First-principles data

(010) PtNiGe2 surface (space group Pmn21), 5.6 Å film; PW91 (remark: doubtful: it includes the strain energy of another functional's geometry); surface energy γ 1.2 J/m^2
Mg3ZnCd2S3Se3 (space group P31m); HSEsol (remark: doubtful: it includes the strain energy of another functional's geometry); ΔE_mix vs. P3m1 MgCdSSe and P3m1 MgZnSSe -4.255 meV atom⁻¹